{"compound": "RbAu(SO₄)₂", "space_group": "P1̄, triclinic", "method": "BSE on r2SCAN", "sulfur K-edge XANES linear dichroic signal [Mb]": 0.97, "E_CBM − E_peak for the first S K-edge XANES peak (BSE) [eV]": -2.2}
{"compound": "CuAlSeS", "space_group": "I2₁2₁2₁, orthorhombic", "method": "BSE on r2SCAN", "sulfur K-edge XANES linear dichroic signal [Mb]": 0.07, "E_CBM − E_peak for the first S K-edge XANES peak (BSE) [eV]": -0.7}
{"compound": "CuBSeS", "space_group": "Cc, monoclinic", "method": "BSE on r2SCAN", "sulfur K-edge XANES linear dichroic signal [Mb]": 0.28, "E_CBM − E_peak for the first S K-edge XANES peak (BSE) [eV]": 0.1}
{"compound": "Ag2HgGeTe2S2", "space_group": "C2", "method": "BSE on r2SCAN", "sulfur K-edge XANES linear dichroic signal [Mb]": 0.20, "E_CBM − E_peak for the first S K-edge XANES peak (BSE) [eV]": -0.9}
{"compound": "SrS3", "space_group": "Aea2", "method": "BSE on r2SCAN", "sulfur K-edge XANES linear dichroic signal [Mb]": 0.18, "E_CBM − E_peak for the first S K-edge XANES peak (BSE) [eV]": 2.2}
{"compound": "Sb₄Se₃S₃", "space_group": "Pmc2₁, orthorhombic", "method": "BSE on r2SCAN", "sulfur K-edge XANES linear dichroic signal [Mb]": 0.24, "E_CBM − E_peak for the first S K-edge XANES peak (BSE) [eV]": -0.7}
{"compound": "CsPO₂S", "space_group": "P1̄, triclinic", "method": "BSE on r2SCAN", "sulfur K-edge XANES linear dichroic signal [Mb]": 0.75, "E_CBM − E_peak for the first S K-edge XANES peak (BSE) [eV]": 3.0}
{"compound": "CuInTeS", "space_group": "I2₁2₁2₁, orthorhombic", "method": "BSE on r2SCAN", "sulfur K-edge XANES linear dichroic signal [Mb]": 0.09, "E_CBM − E_peak for the first S K-edge XANES peak (BSE) [eV]": -0.8}
{"compound": "Ag₂Ga₂TeS₃", "space_group": "C2, monoclinic", "method": "BSE on r2SCAN", "sulfur K-edge XANES linear dichroic signal [Mb]": 0.09, "E_CBM − E_peak for the first S K-edge XANES peak (BSE) [eV]": -0.5}
{"compound": "La₅O₂NS₄", "space_group": "C2/m, monoclinic", "method": "BSE on r2SCAN", "sulfur K-edge XANES linear dichroic signal [Mb]": 0.08, "E_CBM − E_peak for the first S K-edge XANES peak (BSE) [eV]": -1.8}
{"compound": "TlBiS₂", "space_group": "R3̄m, rhombohedral", "method": "BSE on r2SCAN", "sulfur K-edge XANES linear dichroic signal [Mb]": 0.07, "E_CBM − E_peak for the first S K-edge XANES peak (BSE) [eV]": -1.6}
{"compound": "CuInSeS", "space_group": "I2₁2₁2₁, orthorhombic", "method": "BSE on r2SCAN", "sulfur K-edge XANES linear dichroic signal [Mb]": 0.09, "E_CBM − E_peak for the first S K-edge XANES peak (BSE) [eV]": -0.9}
{"compound": "Ge₂SeS", "space_group": "Pmc2₁, orthorhombic", "method": "BSE on r2SCAN", "sulfur K-edge XANES linear dichroic signal [Mb]": 0.15, "E_CBM − E_peak for the first S K-edge XANES peak (BSE) [eV]": -0.4}
{"compound": "Au₂AlBS₄", "space_group": "I4̄, tetragonal", "method": "BSE on r2SCAN", "sulfur K-edge XANES linear dichroic signal [Mb]": 0.05, "E_CBM − E_peak for the first S K-edge XANES peak (BSE) [eV]": -0.9}
{"compound": "wurtz-stannite AgCd₂GaS₄", "method": "BSE on r2SCAN", "sulfur K-edge XANES linear dichroic signal [Mb]": 0.09, "E_CBM − E_peak for the first S K-edge XANES peak (BSE) [eV]": -1.0}
{"compound": "ThP₂S₆", "space_group": "P4₂/m, tetragonal", "method": "BSE on r2SCAN", "sulfur K-edge XANES linear dichroic signal [Mb]": 0.35, "E_CBM − E_peak for the first S K-edge XANES peak (BSE) [eV]": 1.1}